Calculated properties

MoO12W3 (P4), Nb on the W site (site 1 of 3), substituted fraction x = 1/6
functional: DFT (PBEsol)
remark: doubtful
substitution energy: 0.14 eV

Al2As2GaP (P3m1), (11-20) surface, t_film = 4.0 Å
functional: DFT (r2SCAN)
electron affinity: 3.61 eV

BaFPZn (P4/nmm), (1 0 0) surface, t_film = 6.3 Å
functional: DFT (PBE)
specific surface energy: 0.62 J m⁻²

Ge2STe (Cm), (010) surface, 6.0 Å film
functional: optB88-vdW
electron affinity: 4.43 eV

bcc iron, (1 1 0) surface, t_film = 5.9 Å
functional: DFT (PBEsol)
specific surface energy: 2.93 J m⁻²
observed: Fe (Im-3m): mean surface energy = 2 J/m²

AuCu4Y (F-43m), neutral Y-on-Cu antisite defect, 24 atoms/cell
functional: DFT (PBE)
average outward relaxation of the first-neighbor shell around the defect: 0.108 Å
maximum host-atom displacement: 0.143 Å

HfSe2 (hafnium diselenide) (P63/mmc), freestanding sheet, thickness 1 layer
functional: PBE+D3(BJ)
valence band maximum below the vacuum level: 6.33 eV

Al4Li5 (P-3m1), (11-20) surface, t_film = 8.9 Å
functional: DFT (PBE)
specific surface energy: 0.84 J m⁻²

Li5Sn2 (R-3m)
functional: SCAN
remark: doubtful: it includes the strain energy of another functional's geometry
formation energy: -0.44 eV/atom
observed: formation enthalpy = -282 kJ/mol (δ)

CdK4O6Zn3 (P1)
functional: MACE-MPA-0 (machine-learned potential)
formation energy: -1.42 eV/atom

Cl6CsKSn (F-43m), (1 1 0) surface, t_film = 7.4 Å
functional: PBE0@PBE
electron affinity: 3.72 eV

Ge2N4Si (I-42d), neutral Ge-on-Si antisite defect, 28-atom cell, μ_i = μ_i(pure element)
functional: SevenNet-l3i5 (machine-learned potential)
formation energy E_f: 2.44 eV